Simulation summary

According to r2SCAN+rVV10, ordered Ba1.5Sr0.5Ni [C2/m] has a plasma frequency ωp of 1.38 eV, a r.m.s. Fermi speed of 2.18 ×10⁵ m/s, a product of electrical resistivity ρ and carrier mean free path λ of 62.6 ×10⁻¹⁶ Ω m², a lowest plasma frequency ωp of 1.13 eV, a max. plasma freq. of 1.52 eV and a figure of merit ρλ along the optimal transport axis of 47.7 ×10⁻¹⁶ Ω m². According to r2SCAN+rVV10 shifted to the HSE06 gap, Bi2CrS6Tl3 [C2/m] has a calculated optical absorption onset relative to Eg of 0.33 eV, an absorption threshold for vertical transitions at α = 10 μm⁻¹ of 1.96 eV, a direct absorption coefficient at 589 nm of 13 per μm and a limiting efficiency of a 0.5-micrometre-thick solar cell based on the direct absorption spectrum of 23.4 %. At the r2SCAN level, BaMg2Tl2 [I4/mmm] shows an ε1 at 633 nm of -8.9 and an ε2 at 633 nm of 18. At the r2SCAN level, AlCaFe2 [Pmma] shows an Al quadrupolar coupling magnitude of 5.60 MHz and a highest Al NQR frequency of 1.65 MHz. At the r2SCAN+rVV10 level, Na4SmTe8Tm3 [R-3m] (remark: 4f levels left out) shows an E_above_hull of 3 meV per atom, a crystallographic density Dx of 5.98 g/cm³ and a ΔHf (incl. SOC) of -1.536 eV per atom. At the r2SCAN level, CoCu3La4 [P4/mmm] shows a maximum spin moment within an atomic sphere of 1.56 μB. According to r2SCAN shifted to the HSE06 gap, LaGaTeO6 [P-31c] has a static refractive index n(0) of 1.87, an electronic contribution to the dielectric constant of 3.48, an optical constant n at 589 nm of 1.89, a double refraction at long wavelengths of 0.008, an optical birefringence at 589 nm of 0.008 and a νd of 48. At the r2SCAN level, MgPt2Zn2 [C2/m] shows a volume-specific absorption cross-section σ_abs/V of a small sphere in H₂O (400–700 nm) of 23 μm²/μm³ and a volume-specific absorption cross-section σ_abs/V of a small sphere in H₂O (700–1350 nm) of 4.4 μm²/μm³. According to r2SCAN, Al3Ni2Y2 [C2/m] has a mean Bader atomic volume of yttrium of 16.4 Å^3, a mean Bader atomic volume of nickel of 25.2 Å^3 and a mean Bader atomic volume of aluminum of 14.1 Å^3. At the r2SCAN level, RbHgZnF6 [C2/m] shows an average Rb Bader charge of 0.94 e, an average Hg Bader charge of 1.52 e, an average Zn Bader charge of 1.62 e and an average F Bader charge of -0.68 e. According to r2SCAN, Ir2Mg3Sr2 [C2/m] (remark: metallic, and in good metals electrons carry most of the heat) has a Pugh's ratio B/G of 2.05, a longitudinal wave velocity of 3.78 km s⁻¹, a transverse acoustic velocity of 2.06 km s⁻¹, a Debye-averaged speed of sound of 2.30 km s⁻¹, a ΘD of 238 K and a minimum lattice contribution to the thermal conductivity of 0.53 W/m·K. According to r2SCAN, Tl3Pb4 [I4/mmm] has a DOS at EF with SOC of 0.45 per eV per atom. According to r2SCAN, BIn2Mg2Rh4 [I4/mmm] has a ρλ product along the least favorable axis of 19.3 ×10⁻¹⁶ Ω m². At the r2SCAN level, N8Sc3TaZr4 [R-3m] shows a fraction of daylight transmitted by a 10-nm-thick film of 78 %, a width of the photon-energy range with hyperbolic dispersion of 0.00 eV and an average interband contribution to Im(ε) in the 800–2500 nm range of 25. According to r2SCAN, 189Os Mössbauer spectroscopy of CrO6OsTl [P312] has an Os Mössbauer isomer shift with respect to the ¹⁸⁹Ir source of -0.79 mm/s. At the r2SCAN level, Co2LaNSb [Cmcm] shows a maximum spin moment within an atomic sphere of 1.20 μB, an average spin splitting within 1 eV below the valence band maximum of 0.041 eV, a mean spin-splitting energy over the first 1 eV of the unoccupied bands of 0.073 eV, a maximum current spin polarization of 9 % and an energy by which the best altermagnetic configuration is favored over the best non-altermagnetic one of 3.4 meV per magnetic atom. According to r2SCAN+rVV10, K2AgAsBr6 [R-3] has a CBM effective mass of 0.41 m0. At the r2SCAN level, the 99Ru Mössbauer spectrum of MnRu2Zn [P4/mmm] shows a Ru Mössbauer isomer shift with respect to ruthenium metal of -0.26 mm/s, an electric quadrupole interaction parameter eQV_zz for ruthenium of -0.11 mm/s, a principal component of the electric field gradient at the ruthenium site of -1.45 ×10²¹ V/m² and a ηQ(Ru) of 0.00. At the r2SCAN shifted to the HSE06 gap level, Al3NdO7Sr [Cmm2] shows a static refractive index n(0) of 1.72, an electronic contribution to the dielectric constant of 2.96, an optical constant n at 589 nm of 1.74, a double refraction at long wavelengths of 0.034, an optical birefringence at 589 nm of 0.035 and a νd of 55. According to r2SCAN, Ge2NiZr [P4/nmm] (remark: metallic, and in good metals electrons carry most of the heat) has an electronic part of the thermal conductivity at 300 K derived from the electrical resistivity via the W–F law of 26 W/m·K, a Pugh's ratio B/G of 1.63, a longitudinal wave velocity of 5.63 km s⁻¹, a transverse acoustic velocity of 3.27 km s⁻¹, a Debye-averaged speed of sound of 3.63 km s⁻¹, a ΘD of 427 K and a minimum lattice contribution to the thermal conductivity of 1.1 W/m·K. At the r2SCAN+rVV10 level, C9H21CuIN3 [P-1] shows a shortest N–H bond length of 1.01 Å, a shortest H–C bond length of 1.09 Å, a shortest N–C bond length of 1.31 Å, a shortest N–Cu bond length of 1.97 Å and a shortest Cu–I bond length of 2.54 Å. At the r2SCAN level, 119Sn Mössbauer spectroscopy of BrLa5Sn3 [P6_3/mcm] shows an isomeric shift of Sn referred to CaSnO3 or SnO2 of 1.87 mm/s, a ΔEQ(Sn) of -0.72 mm/s, a principal component of the electric field gradient at the tin site of 8.65 ×10²¹ V/m² and a ηQ(Sn) of 0.01. According to r2SCAN, BaCuZnGa [R3m] has a bare Drude plasma energy of 4.50 eV, a smallest eigenvalue of the unscreened plasma frequency tensor of 3.00 eV, a lowest plasmon energy of 10.08 eV, a plasmonic quality factor −ε1/ε2 at 633 nm of 0.43, a solar absorptance of an opaque sample of 42 % and a fraction of daylight transmitted by a 10-nm-thick film of 42 %. At the r2SCAN+rVV10 level, InNF [C2/m] (remark: elastically unstable) shows a single-crystal elastic constant C44 of -2.9 GPa, a single-crystal elastic constant C55 of 2.5 GPa, a single-crystal elastic constant C66 of 1.4 GPa, a single-crystal elastic constant C15 of -0.7 GPa, a single-crystal elastic constant C25 of 0.1 GPa and a single-crystal elastic constant C35 of -0.2 GPa.